Task: estimate the DFT-r2SCAN result for Ag4B4TeSSe6 (P1).
Answer: mean electron effective mass 0.32 m_e

Task: estimate the MACE-MPA-0 (machine-learned potential) result for V$_\text{Sc}^{0}$ (next to 4 In and 8 Sc) in Sc$_{6}$ZnIn (#123) (32-atom supercell, referenced to the pure elements).
Answer: formation energy 1.6 eV